Computed values

* glassy 54.9SiO2-24.9ZrO2-16.6CaO-3.6B2O3 (mol%): r2SCAN meta-GGA (remark: a learned potential made the glass) total dielectric constant (electronic + ionic) 8.40